Calculated properties

Task: estimate the hybrid DFT (HSE06) result for Ba2Al2Si2O8Te (space group R-3).
Answer: calculated minimum direct band gap 3.90 eV and calculated SOC-corrected band gap 3.67 eV

Q: What does DFT (r2SCAN) give for B2ReV2 (space group Pmmn)?
A: The formation energy is -0.7 eV atom⁻¹.

Q: What does r²SCAN+rVV10 give for LuO4Y (space group P2_1/m)?
A: The formation energy is -3.3 eV atom⁻¹.

Task: estimate the DFT (r2SCAN) result for the AlGa2Ni2 (11-20) surface (space group P-3m1) (spin-paired calculation).
Answer: vacuum work function 4.8 eV

Task: estimate the DFT (r2SCAN) result for C6Ca2Pd (space group P-3m1).
Answer: formation energy -0.2 eV atom⁻¹

Q: What does DFT (r2SCAN) give for He_i in CaHfO8Pa2 (space group P-42m)?
A: The net cell magnetic moment change ΔM for one added He atom is 0.00 μ_B.

Task: estimate the r²SCAN+rVV10 result for As2Ge3Sr16Te7 (space group P1).
Answer: volumetric mass density 4.74 g/cc and signed distance to the hull of all other phases (positive above) 26 meV atom⁻¹

Q: What does hybrid DFT (HSE06) give for Ge5N8Zn2 (space group P-42m)?
A: The formation energy is -0.1 eV atom⁻¹.

Task: estimate the G0W0 from r²SCAN result for BBrH4Na2 (space group I4_1/a).
Answer: calculated G0W0 band gap 8.74 eV

Task: estimate the r²SCAN+U result for CuMg4O5 (space group C2/m).
Answer: volumetric mass density 4.27 g/cc and signed distance to the hull of all other phases (positive above) 27 meV atom⁻¹

Task: estimate the DFT (r2SCAN) result for As5STh3 (space group Pmmn).
Answer: calculated VBM–CBM gap 0.0 eV

Q: What does learned potential, on a structure that it relaxed and DFT didn't give for the As3CoMn3 (110) surface (space group Pnma) (slab: large)?
A: The machine-learning force field (MLFF) adsorption energy ΔE_ads of H at a geometry relaxed only with the MLFF is -0.47 eV, the machine-learning force field (MLFF) adsorption energy ΔE_ads of S at a geometry relaxed only with the MLFF is -1.64 eV and the E_ads(H) − E_ads(S) from an MLIP (MLIP-relaxed structure, no DFT relaxation) is 1.18 eV.

Task: estimate the hybrid DFT (HSE06) result for Ca3In2P4 (space group Pnnm).
Answer: calculated minimum direct band gap 1.48 eV and calculated SOC-corrected band gap 1.47 eV

Task: estimate the DD-r²SCANH with spin-orbit coupling result for Ca3F2O12Ta4 (space group R-3m).
Answer: calculated VBM–CBM gap 6.0 eV

Q: What does DFT (r2SCAN) give for OsRu2TeV2 (space group I-4m2)?
A: The formation energy is -0.2 eV atom⁻¹.

Q: What does DFT (r2SCAN) give for SrIr3Te6 (space group P-31m)?
A: The formation energy is -0.6 eV atom⁻¹.

Q: What does DFT (r2SCAN) give for the CrGaO3 (11-23) surface (space group R3c) (remark: may be polar)?
A: The surface energy per unit area is 1.9 J/m^2.

Q: What does r²SCAN, against HSE06's band edges give for F_i in scandium pyrosilicate (space group P4_32_12)?
A: The EC − ED is 4.90 eV, the acceptor energy level EA measured from the top of the valence band is 2.02 eV and the depth of the defect's deepest level from the nearer band edge is 2.02 eV.

Q: What does DFT (r2SCAN) give for Na3O12S3V (space group R3c)?
A: The maximum magnetic moment on an individual atom is 1.56 μ_B, the magnetization is 0.00 T and the energy change from FM to the most stable non-FM ordering is -1 meV per magnetic atom.

Q: What does DFT (r2SCAN) give for Ba2ISb7 (space group P2_13)?
A: The volume is 38 Å^3/atom.

Task: estimate the r²SCAN+rVV10 result for BiCuO2PbSe (space group P4/nmm) (orbitals: Bi Cu O Pb Se).
Answer: O p-projected share of the highest occupied states of the isolated monolayer 4 %, monolayer VBM Pb(s) fraction 0.00 %, Pb p-projected share of the highest occupied states of the isolated monolayer 0.00 %, monolayer VBM Se(s) fraction 1 %, Se p-projected share of the highest occupied states of the isolated monolayer 43 % and monolayer CBM Bi(s) fraction 3 %

Q: What does DFT (r2SCAN) give for the CIn2Zr6 (112) surface (space group Fm-3m)?
A: The vacuum work function is 3.6 eV.

Q: What does r²SCAN+U give for Mn3MoO6 (space group R-3)?
A: The net magnetization is 0.5 μB per atom.

Task: estimate the DFT (r2SCAN) result for Fe3As2 (space group C2/m).
Answer: formation energy 0.0 eV atom⁻¹